Simulation summary

formula & space group & system & method & remark & average lateral strain [%] \\
\hline
rhombohedral Si$_5$CGe$_4$ & #160 & +3% uniaxial strain parallel to [1-100] & r²SCAN & - & -0.671 \\
tetragonal Cu$_2$SiO$_4$ & #141 & -0.75% uniaxial strain parallel to [001] & GGA-PBEsol & doubtful & 0.110 \\
tetragonal Al$_2$CoIr & #123 & +2.4% uniaxial strain parallel to [001] & GGA-PBEsol & - & -0.699 \\
hexagonal Ta$_5$P$_6$ & #193 & +1% uniaxial strain parallel to [11-20] & GGA-PBE & - & -0.274 \\
HfZr2TiO8 & P-42m & +0.75% uniaxial strain along [001] & GGA-PBEsol & - & -0.201 \\
tetragonal ZnCd$_2$N$_2$ & #139 & -0.75% uniaxial strain parallel to [110] & GGA-PBEsol & - & 0.296 \\
rhombohedral W$_2$Hf$_2$C$_3$ & #166 & +1% uniaxial strain parallel to [0001] & GGA-PBE & - & -0.201 \\
tetragonal MoWC & #119 & -0.8% uniaxial strain parallel to [110] & GGA-PBEsol & - & 0.229 \\
tetragonal Ni$_4$Fe$_3$Mn & #139 & +1% uniaxial strain parallel to [001] & GGA-PBE & - & -0.571 \\
CuPt-ordered AlGaAs$_2$ & - & +1.5% uniaxial strain parallel to [0001] & GGA-PBE & - & -0.273 \\
tetragonal Ti$_2$BaSb$_2$S & #123 & -0.8% uniaxial strain parallel to [001] & GGA-PBEsol & - & 0.148 \\
rhombohedral Ga$_4$InSb$_5$ & #160 & -0.5% uniaxial strain parallel to [0001] & GGA-PBEsol & - & 0.117 \\
YGaAl2N4 & P-42m & -0.5% uniaxial strain along [001] & GGA-PBEsol & - & 0.200 \\
tetragonal PbGeSi$_{14}$ & #111 & +1.6% uniaxial strain parallel to [001] & GGA-PBE & - & -0.432 \\
hexagonal MoWS$_4$ & #187 & +0.5% uniaxial strain parallel to [0001] & r2SCAN+D3(BJ) & - & -0.015 \\
tetragonal MnNi & #123 & -0.75% uniaxial strain parallel to [001] & GGA-PBEsol & - & 0.335 \\
Ruddlesden-Popper ZrSr$_2$O$_4$ & - & -0.8% uniaxial strain parallel to [001] & GGA-PBEsol & - & 0.196 \\
trigonal Mo$_2$FeRbO$_8$ & #164 & +3% uniaxial strain parallel to [1-100] & LDA & - & -1.080 \\
hexagonal MoZrS$_4$ & #187 & -1.6% uniaxial strain parallel to [0001] & PBE+D3(BJ) & - & 0.079 \\
Ga2Al3P3As2 & R3m & +0.75% uniaxial strain along [0001] & GGA-PBE & - & -0.139 \\
β-MnO2 & P42/mnm & +0.75% uniaxial strain along [110] & GGA-PBEsol & - & -0.121 \\
hexagonal Na$_6$SbBi & #187 & +2% uniaxial strain parallel to [0001] & GGA-PBEsol & - & -0.140 \\
tetragonal SrK$_4$Se$_2$F$_2$ & #123 & +2.4% uniaxial strain parallel to [001] & PBE+D3(BJ) & - & -0.004 \\
trigonal Ga$_3$InS$_4$ & #156 & +1.5% uniaxial strain parallel to [1-100] & PBE+D3(BJ) & - & -0.373 \\